Calculated properties

Within r²SCAN, an ideal fcc Cu crystal (ideal tension perpendicular to (111̄), 0 K, in-plane lattice held, zero shear strain, minimum-size cell with no slip freedom) (remark: not checked against measurements) is found to have an ideal tensile strength (the highest normal stress) of 24.8 GPa.
Within DD-RSH-CAM, the point defect Cu(Zn) in cubic ordered Mg₀.₁₂₅Zn₀.₈₇₅Se (F4̄3m, no. 216) (ordered alloy, Wyckoff position 4b, coordinated by 4 Se at an average distance of 2.47 Å) is found to have a distance from the Cu atom to its nearest neighbour, Se (charge 0) of 2.43 Å, a displacement of the Cu atom from the lattice site (charge 0) of 0.01 Å, a distance from the Cu atom to its nearest neighbour, Se (charge -1) of 2.45 Å and a displacement of the Cu atom from the lattice site (charge -1) of 0.01 Å.
An In atom (bonded to 6 O at 2.07 to 2.35 Å) in melt-quenched amorphous InGaZnO₄ (quench rate 3 K/ps) (melt-quench model no. 6, without defects) was studied in r²SCAN (remark: such values missed their lab check, which had only other elements; a learned potential made the glass), where its quadrupole coupling C_Q of ¹¹⁵In equals -241 MHz and its field-gradient asymmetry η equals 0.27.
H₂* → 2 H* on Me-amd-precovered Rh(111) (2.5 Me-amd nm⁻²) (1.57 nm² cell, Me-amd: N,N'-dimethylacetamidinate) was studied in optB88-vdW//rev-vdW-DF2 (remark: not checked against measurements; it may split as it lands), where its reaction energy (each species adsorbed separately) equals -0.60 eV.
SiH2CH3 adsorbed on Co/Si-terminated CoSi(100) precovered with 4.3 PF3 per nm² (1.17 nm² cell) was studied in optB88-vdW//rev-vdW-DF2 (remark: the same calculation in rev-vdW-DF2 missed its lab check on clean surfaces), where its formation energy (against CH4(g), SiH4(g) and H2(g)) equals -0.52 eV and its change in adsorption energy from the clean surface (positive if weaker) equals 0.34 eV.
A free-standing 0.75 nm thick (101) film of CuAl2 (I4/mcm) (12 atomic layers, both faces Al-terminated and cut 0.34 Å above the next Cu layer, with 4.3 Cl atoms/nm² adsorbed in an ordered layer on the top face) was studied in PBEsol on rescaled r2SCAN geometries (remark: not checked against measurements), where its adsorption energy per Cl atom (against ½ Cl2, negative if bound, without zero-point energy) equals -2.33 eV.
the reaction N2H4* → 2 NH2* on Mo(110) precovered with 1.1 PhMe per nm² (slab area 1.75 × 10⁻¹⁴ cm² per cell) was studied in rev-vdW-DF2 (remark: this method missed its lab check on clean surfaces' barriers; any barrier to entering the layer is left out), where its energy of the transition state relative to the gas-phase reactant equals -1.25 eV.
Within LAK + Landauer transport, RuAl (CsCl prototype) with Al replaced by W at the Σ5 [001](210) STGB (with 2.51 solute atoms per square nanometre) (remark: the same calculation in r2SCAN missed its lab check on pure metals' clean boundaries; the solute hardly binds there; the solute's site lies off the boundary plane; may not be converged) is found to have a specific resistance added to the clean boundary's of 0.63 fΩ m², a specific resistance of 2.58 fΩ m², a mean electron reflection probability of 77.4 % and a Landauer conductance per area of 0.3005 ×10¹⁵ S/m².
Within r2SCAN+rVV10, an unsupported (001) nanosheet comprising 6 cationic layers of orthorhombic Pca21-Hf₀.₅Zr₀.₅O₂ (polar axis ∥ c, Hf–Zr alternating planes, 1×2 cell, 2(OH⁻ on +P face + H⁺ on −P face), 1 Be on Hf and 1 V_O per 53 Å² cell, dopants at the −P surface, in its outermost cation layer) (remark: not checked against measurements; includes a lasting rearrangement of the host) is found to have a mean change on doping in the bond vectors of cation layer 1 (counted from the polarization's positive face) of 0.01 Å, a mean change on doping in the bond vectors of cation layer 2 (counted from the polarization's positive face) of 0.01 Å, a mean change on doping in the bond vectors of cation layer 3 (counted from the polarization's positive face) of 0.02 Å, a mean change on doping in the bond vectors of cation layer 4 (counted from the polarization's positive face) of 0.06 Å, a mean change on doping in the bond vectors of cation layer 5 (counted from the polarization's positive face) of 0.31 Å and a mean change on doping in the bond vectors of cation layer 6 (counted from the polarization's positive face) of 0.74 Å.
OH⁻ attack on a Sc(OH)F(H₂O)-NHSc(OH)₂(H₂O) cluster representing ScN with Sc–N bond rupture in aqueous medium (3 more waters included explicitly, 1 mol dm⁻³ etchant, proceeds by hydrolysis) was studied in LC-ωPBE-D3(BJ)/SMD//B3LYP-D4 (remark: this method missed its lab check; includes the metal's uptake of water; the metal may hold too few waters; forms with a further bridge, which can be much lower, were left out), where its Gibbs energy of the reactant complex relative to the separated reactants (25 °C) equals -82.4 kJ/mol, its Gibbs energy of the transition state relative to the separated reactants (Sc-N breaks and H transfer, 25 °C) equals -36.3 kJ/mol and its Gibbs energy of the product complex relative to the separated reactants (25 °C) equals -139.6 kJ/mol.
Within rev-vdW-DF2, the reaction ZrI* + H* → Zr* + HI* on Al-terminated D023-ZrAl3(110) (remark: this method missed its lab check; no saddle was found on the path) is found to have an energy of the proposed path's top above the separately adsorbed reactants of 2.55 eV.
interstitial F at the Σ3 (112)[1-10] symmetric tilt grain boundary in fluorite CoSi2 (with 0.96 solute atoms per square nanometre) was studied in r²SCAN (remark: not checked against measurements), where its segregation energy from the same sort of site in bulk CoSi2 (negative if bound) (most stable site) equals -1.34 eV.
Within r2SCAN + harmonic transition-state theory, interstitial bromine (Brᵢ) diffusion in cubic Mo₃Si (Pm3̄n, no. 223) (exposed to Br₂ at 1 bar, extrapolated from infinite dilution, ignoring compound formation) (remark: not checked against measurements; the small cell strains the interstitial, raising its energy; the small cell strains the saddle, raising its energy) is found to have a log10 of the permeability in atoms/(m s) (100 °C) of -121.4, a log10 of the permeability in atoms/(m s) (400 °C) of -59.7 and a log10 of the permeability in atoms/(m s) (800 °C) of -31.1.
An O atom (neighbours Ga at 1.82 Å (which has 4 O), In at 2.13 Å (5 O), Zn at 2.21 Å (5 O), In at 2.45 Å (6 O)) in amorphous 2:1:1 indium-gallium-zinc oxide (sample 5, generated by quenching, no defect introduced, smeared by 1 eV, energy axis anchored to the peak position measured for ZnO) was studied in r2SCAN with a full core hole (remark: such values missed their lab check; a learned potential made the glass), where its onset of the O K-edge absorption (where the cross-section reaches 0.25 Mb) equals 531.75 eV, its centroid of the O K-edge absorption (over 528 to 548 eV) equals 538.43 eV, its peak energy of the O K-edge absorption (1st of 4 peaks) equals 533.7 eV, its peak energy of the O K-edge absorption (2nd of 4 peaks) equals 535.7 eV, its peak energy of the O K-edge absorption (3rd of 4 peaks) equals 537.8 eV and its peak energy of the O K-edge absorption (4th of 4 peaks) equals 543.1 eV.
An O atom (bonded to S, and to Ti of the surface) of intact adsorbed SO2 on clean C54-TiSi₂(001) slab (adsorption density 0.64 nm⁻²) was studied in r2SCAN+rVV10 (remark: the thin slab distorts; the surface is metastable, as it has a lower form; at best metastable, as a reacted form is lower), where its bond length O-S equals 1.55 Å, its bond length O-Ti (to the surface) equals 2.03 Å and its height above the adsorbate-free surface's top heavy atom equals 2.0 Å.
the reaction WH2Cp2(g) + 4 H2(g) → W(s) + 5 C2H4(g) was studied in CCSD(T) with measured sublimation enthalpies, where its reaction enthalpy at 298 K equals -0.16 eV.